Calculated properties

monoclinic Fe$_2$Pd$_6$Ga (space group C2/m) / r2SCAN meta-GGA / worst-axis resistivity scaling figure of merit ρ$_0$ × λ 16.4 ×10⁻¹⁶ Ω m² / degree of spin polarization of the current 48 %
US4I (space group #2) / r²SCAN+rVV10 / occupied I 5p band centre relative to E$_F$ -2.18 eV
orthorhombic K$_2$GaB$_5$O$_{10}$·4H$_2$O (space group C222$_1$) / r2SCAN meta-GGA / number of electrons in occupied 3p states per K atom 6.0 / VBM-referenced center of mass of the occupied K 3p partial DOS -10.41 eV / number of electrons in occupied 4s states per Ga atom 0.5 / VBM-referenced center of mass of the occupied Ga 4s partial DOS -5.96 eV / number of electrons in occupied 4p states per Ga atom 0.8 / VBM-referenced center of mass of the occupied Ga 4p partial DOS -3.48 eV
orthorhombic Mg$_{14}$ZnNiO$_{16}$ (space group Pmmm) / r²SCAN+U / mean Bader atomic volume of magnesium 4.5 Å3 / mean Bader atomic volume of zinc 8.4 Å3 / mean Bader atomic volume of nickel 8.7 Å3 / mean Bader atomic volume of oxygen 13.7 Å3
tetragonal Zr$_8$Mn (space group I4/mmm) / r2SCAN meta-GGA / imaginary dielectric function ε$_2$ (interband only) at 0.5 eV 101 / imaginary dielectric function ε$_2$ (interband only) at 0.75 eV 55 / imaginary dielectric function ε$_2$ (interband only) at 1 eV 46 / imaginary dielectric function ε$_2$ (interband only) at 1.25 eV 35 / imaginary dielectric function ε$_2$ (interband only) at 1.5 eV 27 / imaginary dielectric function ε$_2$ (interband only) at 2 eV 19
monoclinic Sr(HF$_2$)F (space group P2$_1$/c) / r2SCAN meta-GGA / shortest H–F distance 1.12 angstrom / shortest Sr–F distance 2.39 angstrom
monoclinic Y$_2$W$_4$Ni$_3$C$_3$ (space group C2/c) / r2SCAN meta-GGA / DOS(E$_F$) 0.58 per eV per atom
monoclinic SrPt(SO$_4$)$_2$ (space group C2/m) / r2SCAN meta-GGA / electron DOS effective mass 11 m₀ / N$_C$ (300 K) 9.4e+20 per cm³ / energy distance from the lowest conduction band to the next 3.60 eV / hole effective mass 4.1 m₀ / hole DOS effective mass 9.5 m₀ / valence band effective density of states N$_v$ at 300 K 7.3e+20 per cm³
orthorhombic Ca$_2$Pd$_5$Ga$_5$ (space group Pmmm) / r2SCAN meta-GGA / imaginary dielectric function ε$_2$ (interband only) at 0.5 eV 110 / imaginary dielectric function ε$_2$ (interband only) at 0.75 eV 64 / imaginary dielectric function ε$_2$ (interband only) at 1 eV 33 / imaginary dielectric function ε$_2$ (interband only) at 1.25 eV 19 / imaginary dielectric function ε$_2$ (interband only) at 1.5 eV 12 / imaginary dielectric function ε$_2$ (interband only) at 2 eV 9.2
rhombohedral KNa$_2$NpCl$_6$ (space group R3) / r²SCAN+rVV10 / local magnetic moment on Np 3.69 μB
orthorhombic CsCuNpS$_3$ (space group Cmcm) / r²SCAN+rVV10 / local magnetic moment on Cu -0.06 μB / local magnetic moment on Np 2.96 μB
monoclinic PtInF$_6$ (space group C2/m) / r²SCAN+rVV10 / local magnetic moment on Pt 0.56 μB